Calculations on Ge2PbC3 in P3m1 with DFT (PBEsol) yield a density of states within about 0.2 eV of the Fermi level of 0.177 states/eV per atom.
With DFT (PBEsol), we obtain for ScBN2 in P4/mmm a mean Fermi velocity of 4.801 10⁵ m/s, a shear modulus (Hill average) of 133.0 GPa, a Young's modulus (Hill average) of 331.7 GPa, an elastic constant C11 of 467.2 GPa, an elastic constant C12 of 55.72 GPa and an elastic constant C13 of 139.2 GPa.
Calculations on NaAgLi2H8N4 in C2 (+2.4% axial strain in the [001] direction) with GLLB-SC yield a calculated smallest direct gap of 5.019 eV.
Calculations on Ti2AlCu in P4/mmm (in the unit cell of Ti2CoCu) with DFT (PBE) yield a density of states within about 0.2 eV of the Fermi level of 0.902 states/eV per atom and a mean Fermi velocity of 1.911 10⁵ m/s.
With DFT (PBE), we obtain for HfZrGe2O8 in I-4 an energy of formation of -2.53 eV/atom.
With r2SCAN meta-GGA, we obtain for Mg3Mn3CoO8 in C2/m a largest spin moment on one atom of 4.410 μB.
With DFT (PBE), we obtain for ZrTi6N7 in R-3m (under 10 GPa) a density of states within about 0.4 eV of the Fermi level of 0.401 states/eV per atom.
With MACE-MPA-0+D3(BJ) (machine-learned potential), we obtain for InScO3 in P6_3/mmc (in the unit cell of InGaO3) a lowest optical phonon at the zone centre (negative if imaginary) of 68.36 cm⁻¹.
With SevenNet-l3i5 (machine-learned potential), we obtain for Li2Lu in Fd-3m an energy of formation of 0.10 eV/atom.
Calculations on Ag2In in P63/mmc (at 10 GPa) with r2SCAN meta-GGA (remark: doubtful) yield a lattice constant c of 5.601 Å.
Calculations on Ba3SrZr2O8 in Amm2 with DFT (PBE) (remark: doubtful: it includes the strain energy of another functional's geometry) yield an energy of formation of -3.08 eV/atom.
Calculations on Sb2OSe2 in P4/nmm (-2% axial strain in the [100] direction) with PBE+D3(BJ) yield a volume of 21.8 Å³/atom.